Simulation summary

Compound  Space group  System  Theory  Remark  Electron affinity [eV]
monoclinic Sc₂Se₃ (scandium(III) selenide)  P2₁/m, no. 11  (100) surface plane, film 13.0 angstroms in thickness  HSE06  -  5.31
monoclinic HBiSe₂O₆  Cc, no. 9  2D sheet, 2 ML  LDA  doubtful  2.76
wolframite-type gallium niobate(010) surface  -  film 11.1 angstroms in thickness  WC  -  4.60
monoclinic ordered Sn₀.₂₅Ge₀.₇₅Se₀.₇₅Te₀.₂₅(010) surface  Cm, no. 8  film 10.1 angstroms in thickness  PBEsol  -  4.17